compound	symmetry	case	theory	remark	surface formation energy [J/m²]
(11-20) Li4MgHg2Ge surface	R3m	9.1 Å thin film	vdW-DF	doubtful: it includes the strain energy of another functional's geometry	0.75